DFT results

PO adsorbed on Ir(111) was studied in RPBE//rev-vdW-DF2 (remark: the same calculation in rev-vdW-DF2 missed its lab check), where its formation energy (against H2O(g), PH3(g) and H2(g)) equals -1.65 eV. Within HSE06 (relaxed in HSE06), interstitial fluorine in amorphous indium gallium zinc oxide (In:Ga:Zn = 1:3:2) (fluoride site in the -1 state, cation–F distances 2.12 Å (In), 2.35 Å (Zn), 2.39 Å (In), E_F at the CB edge, vs. ½F₂) (remark: a learned potential made the glass; not checked against measurements; one site in one model) is found to have a formation energy (charge -1) of -3.45 eV.